A 2D slab of Zr₂PS₂ (space group R3̄m) (2-layer stack) was studied in HSE06+D3(BJ), where its theoretical E_gap equals 0.00 eV.